First-principles data

According to PBE, Bi<sub>2</sub>RuFeO<sub>6</sub> [R3] (uniaxially strained by +1.6% along [0001]) has a net spin moment of 0.48 μB/atom.

At the PBEsol level, MgZn<sub>2</sub>O<sub>3</sub> [Imm2] shows a length of lattice vector a of 3.239 angstrom, a lattice parameter b of 9.675 angstrom, a c of 4.536 angstrom, a density of 4.744 g/cm³ and an average distance from each atom to its closest neighbor of 1.969 angstrom.

At the PBEsol level, KSrHfBiO<sub>6</sub> [F-43m] ((001)-plane biaxial strain: +1.5%) (remark: doubtful) shows a harmonic mean of the directional hole effective masses of 1.346 m0.

At the PBEsol level, Sr<sub>2</sub>HfSnO<sub>6</sub> [Fm-3m] (remark: without LO-TO splitting) shows a highest optical phonon frequency at Γ of 841 cm-1.